Formula & Symmetry & Theory & Width of the hyperbolic range of photon energy [eV] & Chroma C* & Lightness L* & Redness a* & Yellowness b* & Least plasma energy over polarisations [eV] \\
\hline
barium gallium silicide (BaGaSi) & #187 & r2SCAN meta-GGA & 0.20 & 8 & 70 & -5 & 6 & 2.25 \\